First-principles data

formula, space group, system, functional, atomic volume [Å3/atom]
Fe3Ni, "Immm, No. 71", external pressure of 8 GPa, SOGGA, 10.6
Ti4NiAg, "P4/mmm, No. 123", "(110) biaxial strain, ε = -1%", PET-OMat-S (machine-learned potential), 15.9
Ca5Cd2, C2/c, -, DFT (PBEsol), 33.4
CaLaNi4Ge4, P4/mmm, -, HSE06 hybrid DFT, 16.9